Calculated properties

Task: estimate the binary-encounter-Bethe (BEB) theory on Hartree-Fock orbitals with an ωB97M-V threshold result for gaseous BBr2(SH) (name: dibromo(sulfanyl)borane) (remark: not checked against measurements).
Answer: total electron-impact ionization cross section at 100 eV 12.2 Å², total electron-impact ionization cross section at 200 eV 9.16 Å², total electron-impact ionization cross section at 500 eV 5.14 Å² and total electron-impact ionization cross section at 1000 eV 3.06 Å²

Q: What does binary-encounter-Bethe (BEB) theory on Hartree-Fock orbitals with an ωB97M-V threshold give for gaseous HCHO (name: formaldehyde) (remark: not checked against measurements)?
A: The total electron-impact ionization cross section at 100 eV is 3.81 Å², the total electron-impact ionization cross section at 200 eV is 3.22 Å², the total electron-impact ionization cross section at 500 eV is 1.98 Å² and the total electron-impact ionization cross section at 1000 eV is 1.22 Å².

Task: estimate the binary-encounter-Bethe (BEB) theory on Hartree-Fock orbitals with an ωB97M-V threshold result for gaseous WO2Et2 (name: diethyldioxotungsten) (remark: not checked against measurements; Hartree-Fock's electronic state may differ from DFT's).
Answer: total electron-impact ionization cross section at 100 eV 16.7 Å², total electron-impact ionization cross section at 200 eV 13.7 Å², total electron-impact ionization cross section at 500 eV 8.27 Å² and total electron-impact ionization cross section at 1000 eV 5.07 Å²

Task: estimate the binary-encounter-Bethe (BEB) theory on Hartree-Fock orbitals with an ωB97M-V threshold result for gaseous SiF2ClBr (name: bromochlorodifluorosilane) (remark: not checked against measurements).
Answer: total electron-impact ionization cross section at 100 eV 9.97 Å², total electron-impact ionization cross section at 200 eV 8.20 Å², total electron-impact ionization cross section at 500 eV 4.96 Å² and total electron-impact ionization cross section at 1000 eV 3.05 Å²

Q: What does binary-encounter-Bethe (BEB) theory on Hartree-Fock orbitals with an ωB97M-V threshold give for gaseous Si(nBu)Cl3 (name: butyltrichlorosilane) (remark: not checked against measurements)?
A: The total electron-impact ionization cross section at 100 eV is 20.9 Å², the total electron-impact ionization cross section at 200 eV is 16.4 Å², the total electron-impact ionization cross section at 500 eV is 9.51 Å² and the total electron-impact ionization cross section at 1000 eV is 5.72 Å².

Q: What does binary-encounter-Bethe (BEB) theory on Hartree-Fock orbitals with an ωB97M-V threshold give for gaseous C2HF3 (name: trifluoroethylene) (remark: not checked against measurements)?
A: The total electron-impact ionization cross section at 100 eV is 6.18 Å², the total electron-impact ionization cross section at 200 eV is 5.65 Å², the total electron-impact ionization cross section at 500 eV is 3.72 Å² and the total electron-impact ionization cross section at 1000 eV is 2.37 Å².

Task: estimate the binary-encounter-Bethe (BEB) theory on Hartree-Fock orbitals with an ωB97M-V threshold result for gaseous GeCl2Br2 (name: dibromodichlorogermane) (remark: not checked against measurements).
Answer: total electron-impact ionization cross section at 100 eV 15.1 Å², total electron-impact ionization cross section at 200 eV 11.5 Å², total electron-impact ionization cross section at 500 eV 6.49 Å² and total electron-impact ionization cross section at 1000 eV 3.87 Å²

Q: What does binary-encounter-Bethe (BEB) theory on Hartree-Fock orbitals with an ωB97M-V threshold give for gaseous TeO2Br (name: bromodioxotellurium) (remark: not checked against measurements; its ionization threshold is unsure)?
A: The total electron-impact ionization cross section at 100 eV is 9.54 Å², the total electron-impact ionization cross section at 200 eV is 7.70 Å², the total electron-impact ionization cross section at 500 eV is 4.57 Å² and the total electron-impact ionization cross section at 1000 eV is 2.78 Å².

Task: estimate the binary-encounter-Bethe (BEB) theory on Hartree-Fock orbitals with an ωB97M-V threshold result for gaseous WH6 (name: tungsten hexahydride) (remark: not checked against measurements; Hartree-Fock's electronic state may differ from DFT's).
Answer: total electron-impact ionization cross section at 100 eV 7.79 Å², total electron-impact ionization cross section at 200 eV 5.97 Å², total electron-impact ionization cross section at 500 eV 3.42 Å² and total electron-impact ionization cross section at 1000 eV 2.06 Å²

Q: What does binary-encounter-Bethe (BEB) theory on Hartree-Fock orbitals with an ωB97M-V threshold give for gaseous BH2(tBu) (name: (tert-butyl)borane) (remark: not checked against measurements)?
A: The total electron-impact ionization cross section at 100 eV is 12.9 Å², the total electron-impact ionization cross section at 200 eV is 10.1 Å², the total electron-impact ionization cross section at 500 eV is 5.89 Å² and the total electron-impact ionization cross section at 1000 eV is 3.55 Å².

Task: estimate the binary-encounter-Bethe (BEB) theory on Hartree-Fock orbitals with an ωB97M-V threshold result for gaseous Ga(NCO) (name: (isocyanato)gallium) (remark: not checked against measurements).
Answer: total electron-impact ionization cross section at 100 eV 7.02 Å², total electron-impact ionization cross section at 200 eV 5.95 Å², total electron-impact ionization cross section at 500 eV 3.81 Å² and total electron-impact ionization cross section at 1000 eV 2.43 Å²

Task: estimate the binary-encounter-Bethe (BEB) theory on Hartree-Fock orbitals with an ωB97M-V threshold result for gaseous SbHCl2 (name: dichlorohydridoantimony) (remark: not checked against measurements).
Answer: total electron-impact ionization cross section at 100 eV 10.2 Å², total electron-impact ionization cross section at 200 eV 7.65 Å², total electron-impact ionization cross section at 500 eV 4.30 Å² and total electron-impact ionization cross section at 1000 eV 2.56 Å²

Q: What does binary-encounter-Bethe (BEB) theory on Hartree-Fock orbitals with an ωB97M-V threshold give for gaseous BMe2Cl (name: chlorodimethylborane) (remark: not checked against measurements)?
A: The total electron-impact ionization cross section at 100 eV is 10.3 Å², the total electron-impact ionization cross section at 200 eV is 8.08 Å², the total electron-impact ionization cross section at 500 eV is 4.68 Å² and the total electron-impact ionization cross section at 1000 eV is 2.82 Å².

Q: What does binary-encounter-Bethe (BEB) theory on Hartree-Fock orbitals with an ωB97M-V threshold give for gaseous SiMe3(OAc) (name: (acetato)trimethylsilane) (remark: not checked against measurements)?
A: The total electron-impact ionization cross section at 100 eV is 18.2 Å², the total electron-impact ionization cross section at 200 eV is 14.7 Å², the total electron-impact ionization cross section at 500 eV is 8.75 Å² and the total electron-impact ionization cross section at 1000 eV is 5.33 Å².

Task: estimate the binary-encounter-Bethe (BEB) theory on Hartree-Fock orbitals with an ωB97M-V threshold result for gaseous GaCl2(OtBu) (name: (tert-butoxo)dichlorogallium) (remark: not checked against measurements).
Answer: total electron-impact ionization cross section at 100 eV 19.7 Å², total electron-impact ionization cross section at 200 eV 16.0 Å², total electron-impact ionization cross section at 500 eV 9.61 Å² and total electron-impact ionization cross section at 1000 eV 5.92 Å²

Q: What does binary-encounter-Bethe (BEB) theory on Hartree-Fock orbitals with an ωB97M-V threshold give for gaseous InBr3 (name: indium tribromide) (remark: not checked against measurements)?
A: The total electron-impact ionization cross section at 100 eV is 14.4 Å², the total electron-impact ionization cross section at 200 eV is 11.0 Å², the total electron-impact ionization cross section at 500 eV is 6.40 Å² and the total electron-impact ionization cross section at 1000 eV is 3.88 Å².

Task: estimate the binary-encounter-Bethe (BEB) theory on Hartree-Fock orbitals with an ωB97M-V threshold result for gaseous GeMe3(CF3) (name: trimethyl(trifluoromethyl)germane) (remark: not checked against measurements).
Answer: total electron-impact ionization cross section at 100 eV 15.5 Å², total electron-impact ionization cross section at 200 eV 12.9 Å², total electron-impact ionization cross section at 500 eV 7.87 Å² and total electron-impact ionization cross section at 1000 eV 4.86 Å²

Q: What does binary-encounter-Bethe (BEB) theory on Hartree-Fock orbitals with an ωB97M-V threshold give for gaseous TiCl3(OSiH3) (name: trichloro(siloxo)titanium) (remark: not checked against measurements; Hartree-Fock's electronic state may differ from DFT's)?
A: The total electron-impact ionization cross section at 100 eV is 16.1 Å², the total electron-impact ionization cross section at 200 eV is 12.8 Å², the total electron-impact ionization cross section at 500 eV is 7.51 Å² and the total electron-impact ionization cross section at 1000 eV is 4.55 Å².

Q: What does binary-encounter-Bethe (BEB) theory on Hartree-Fock orbitals with an ωB97M-V threshold give for gaseous HfCl4(OH2) (name: aquatetrachlorohafnium) (remark: not checked against measurements; Hartree-Fock's electronic state may differ from DFT's)?
A: The total electron-impact ionization cross section at 100 eV is 17.3 Å², the total electron-impact ionization cross section at 200 eV is 13.6 Å², the total electron-impact ionization cross section at 500 eV is 7.96 Å² and the total electron-impact ionization cross section at 1000 eV is 4.81 Å².

Task: estimate the binary-encounter-Bethe (BEB) theory on Hartree-Fock orbitals with an ωB97M-V threshold result for gaseous MnOF (name: fluorooxomanganese) (remark: not checked against measurements; its ionization threshold is unsure; Hartree-Fock's electronic state may differ from DFT's; spin-contaminated).
Answer: total electron-impact ionization cross section at 100 eV 5.37 Å², total electron-impact ionization cross section at 200 eV 4.95 Å², total electron-impact ionization cross section at 500 eV 3.32 Å² and total electron-impact ionization cross section at 1000 eV 2.14 Å²

Task: estimate the binary-encounter-Bethe (BEB) theory on Hartree-Fock orbitals with an ωB97M-V threshold result for gaseous GeS2 (name: germanium disulfide) (remark: not checked against measurements).
Answer: total electron-impact ionization cross section at 100 eV 9.51 Å², total electron-impact ionization cross section at 200 eV 6.97 Å², total electron-impact ionization cross section at 500 eV 3.84 Å² and total electron-impact ionization cross section at 1000 eV 2.27 Å²

Task: estimate the binary-encounter-Bethe (BEB) theory on Hartree-Fock orbitals with an ωB97M-V threshold result for gaseous SiHBr3 (name: tribromosilane) (remark: not checked against measurements).
Answer: total electron-impact ionization cross section at 100 eV 13.4 Å², total electron-impact ionization cross section at 200 eV 10.1 Å², total electron-impact ionization cross section at 500 eV 5.63 Å² and total electron-impact ionization cross section at 1000 eV 3.34 Å²

Task: estimate the binary-encounter-Bethe (BEB) theory on Hartree-Fock orbitals with an ωB97M-V threshold result for gaseous OsOF2 (name: difluorooxoosmium) (remark: not checked against measurements; Hartree-Fock's electronic state may differ from DFT's).
Answer: total electron-impact ionization cross section at 100 eV 7.45 Å², total electron-impact ionization cross section at 200 eV 6.68 Å², total electron-impact ionization cross section at 500 eV 4.34 Å² and total electron-impact ionization cross section at 1000 eV 2.75 Å²

Q: What does binary-encounter-Bethe (BEB) theory on Hartree-Fock orbitals with an ωB97M-V threshold give for gaseous SnCl4(OH2) (name: aquatetrachlorotin) (remark: not checked against measurements)?
A: The total electron-impact ionization cross section at 100 eV is 16.7 Å², the total electron-impact ionization cross section at 200 eV is 13.1 Å², the total electron-impact ionization cross section at 500 eV is 7.55 Å² and the total electron-impact ionization cross section at 1000 eV is 4.54 Å².